Calculated properties

DFT (PBEsol) run on InSb2S4F, Ge dopant on a Sb site (5-fold site) in a sheet, substituted fraction x = 1/8 finished: net spin moment of the cell = 1 μB, largest spin moment on one atom = 0.193 μB
DFT (r2SCAN) run on cassiterite (SnO2), Cd dopant on a Sn site, substituted fraction x = 1/8 (remark: doubtful: the moment doesn't fit the electron count, so bands are partly filled on this k-mesh) finished: net spin moment of the cell = 1.876 μB, largest spin moment on one atom = 0.239 μB
DFT (r2SCAN) run on CoAl3 [#164], neutral Al-site vacancy (12-fold site), 36 atoms/cell (remark: doubtful) finished: net spin moment of the cell = 8.15 μB
DFT (PBEsol) run on SrAlNbO5 [#15], Sn dopant on a Nb site, substituted fraction x = 1/4 finished: net spin moment of the cell = 0.999 μB, largest spin moment on one atom = 0.098 μB
LAK run on triclinic hilgardite (Ca2H2B5O10Cl) [#1], neutral H-site vacancy (site 1 of 2), 40 atoms/cell finished: net spin moment of the cell = 1 μB, largest spin moment on one atom = 0.532 μB
hybrid DFT (HSE06) run on In3GaP3As [#156], neutral P-site vacancy (next to 4 In), 32 atoms/cell (remark: doubtful) finished: net spin moment of the cell = 0.500 μB, largest spin moment on one atom = 0.057 μB
r²SCAN+rVV10 run on InGa2Al4P7 [#44], neutral Ga antisite on the P site (site 2 of 7), 28 atoms/cell (remark: doubtful: the moment doesn't fit the electron count, so bands are partly filled on this k-mesh) finished: net spin moment of the cell = 1 μB, largest spin moment on one atom = 0.190 μB
DFT (LDA) run on NaCrSe2 [#164], Co dopant on a Cr site, substituted fraction x = 1/9 finished: net spin moment of the cell = 24 μB, largest spin moment on one atom = 3.345 μB